DFT results

Within PET-OMAD-S (machine-learned potential), cesium iodate in No. 160 (cell parameters taken from RbIO3) is found to have a frequency of the lowest Γ-point optical mode (negative values denote imaginary frequencies) of 98.83 1/cm.
Within DFT (PBEsol), Pb1 S4 Si1 in No. 82 is found to have a frequency of the lowest Γ-point optical mode (negative values denote imaginary frequencies) of 73.50 1/cm.
Within r2SCAN meta-GGA, BaMgAg in P-6m2 is found to have a frequency of the lowest Γ-point optical mode (negative values denote imaginary frequencies) of 66.72 1/cm.
SnGe3Si6 in R3m was studied in r2SCAN meta-GGA, where its frequency of the lowest Γ-point optical mode (negative values denote imaginary frequencies) equals 51.39 1/cm.
O5 Sc2 Sr2 in No. 12 (external pressure of 10 GPa) was studied in r2SCAN meta-GGA, where its frequency of the lowest Γ-point optical mode (negative values denote imaginary frequencies) equals 130.1 1/cm, its mean high-frequency relative permittivity equals 3.974 and its n_avg (long-wavelength limit, mean over directions) equals 1.993.
Within vdW-DF, CuAl2-type Ta2Ni in No. 140 is found to have a frequency of the lowest Γ-point optical mode (negative values denote imaginary frequencies) of 70.20 1/cm.
Within DFT (PBEsol), copper germanium sulfide in No. 44 (under uniaxial strain of -2.25% in the [010] direction) is found to have a frequency of the lowest Γ-point optical mode (negative values denote imaginary frequencies) of 67.79 1/cm.
Within DFT (PBEsol), Rh1 Ti2 in No. 139 ((001) biaxial strain, ε = -2.4%) is found to have a frequency of the lowest Γ-point optical mode (negative values denote imaginary frequencies) of 184.5 1/cm.
Within DFT (PBEsol), Ag4 In1 Sn1 in No. 123 is found to have a frequency of the lowest Γ-point optical mode (negative values denote imaginary frequencies) of 54.83 1/cm.
Within DFT (PBEsol), Al5 As1 P4 in No. 160 is found to have a frequency of the lowest Γ-point optical mode (negative values denote imaginary frequencies) of 60.80 1/cm, a mean high-frequency relative permittivity of 8.527, a directionally averaged lattice thermal conductivity κL at room temperature of 43.04 W/(m·K), a κL perpendicular to c at room temperature of 51.95 W/(m·K), an isotropic average of the lattice thermal conductivity tensor at room temperature in the absence of isotopic disorder of 43.04 W/(m·K) and a n_avg (long-wavelength limit, mean over directions) of 2.920.
C1 Ga2 O1 in No. 166 was studied in r2SCAN meta-GGA, where its frequency of the lowest Γ-point optical mode (negative values denote imaginary frequencies) equals 59.83 1/cm.
Within r2SCAN meta-GGA, SnVAsO6 in P312 (remark: not the ground state) is found to have a frequency of the lowest Γ-point optical mode (negative values denote imaginary frequencies) of 179.2 1/cm.
nickel carbide in No. 167 was studied in r2SCAN meta-GGA, where its frequency of the lowest Γ-point optical mode (negative values denote imaginary frequencies) equals 135.2 1/cm.
Within MACE-MPA-0 (machine-learned potential), Ni1 Rh1 Zn1 Zr1 in No. 216 is found to have a frequency of the lowest Γ-point optical mode (negative values denote imaginary frequencies) of 135.7 1/cm.
Cu1 Ga2 Pt2 in No. 164 was studied in HISS, where its frequency of the lowest Γ-point optical mode (negative values denote imaginary frequencies) equals 85.99 1/cm.
Within rVV10, rhenium nitride tetrachloride in No. 79 (external pressure of 4 GPa) is found to have a frequency of the lowest Γ-point optical mode (negative values denote imaginary frequencies) of 133.7 1/cm.
MgZn3S2Se2 in R-3m was studied in MACE-MPA-0 (machine-learned potential), where its frequency of the lowest Γ-point optical mode (negative values denote imaginary frequencies) equals 39.36 1/cm.
calcium orthostannate in No. 55 (external pressure of 6 GPa) was studied in r2SCAN meta-GGA, where its frequency of the lowest Γ-point optical mode (negative values denote imaginary frequencies) equals 111.0 1/cm, its mean high-frequency relative permittivity equals 3.659 and its n_avg (long-wavelength limit, mean over directions) equals 1.913.
Within PET-MAD-S 1.6 (machine-learned potential), Mo2 Pt1 Ti1 in No. 40 is found to have a frequency of the lowest Γ-point optical mode (negative values denote imaginary frequencies) of 78.30 1/cm.
LiLuSeTe in P3m1 was studied in PET-MAD-S 1.6 (machine-learned potential), where its frequency of the lowest Γ-point optical mode (negative values denote imaginary frequencies) equals 83.17 1/cm, its directionally averaged lattice thermal conductivity κL at room temperature equals 7.573 W/(m·K), its κL perpendicular to c at room temperature equals 9.620 W/(m·K), its lattice thermal conductivity κL along c at room temperature equals 3.479 W/(m·K) and its isotropic average of the lattice thermal conductivity tensor at room temperature in the absence of isotopic disorder equals 7.706 W/(m·K).
Within DFT (PBEsol), In2GaP3 in Cmc21 is found to have a frequency of the lowest Γ-point optical mode (negative values denote imaginary frequencies) of 48.65 1/cm.
Within PET-OMAD-S (machine-learned potential), C6 Hf1 Si5 in No. 146 is found to have a frequency of the lowest Γ-point optical mode (negative values denote imaginary frequencies) of 132.1 1/cm.
B1 scandium nitride ((110) biaxial strain, ε = +3%) was studied in r2SCAN meta-GGA, where its frequency of the lowest Γ-point optical mode (negative values denote imaginary frequencies) equals 206.7 1/cm.
RhAl3S6 in R-3 (-0.8% uniaxial strain along [0001]) was studied in r2SCAN meta-GGA, where its frequency of the lowest Γ-point optical mode (negative values denote imaginary frequencies) equals 155.4 1/cm, its mean high-frequency relative permittivity equals 9.597 and its n_avg (long-wavelength limit, mean over directions) equals 3.098.